Computed values

| formula | symmetry | method | electron-phonon coupling constant |
|---|---|---|---|
| HoRu2Si2 | #139 | linear response in r²SCAN | 0.30 |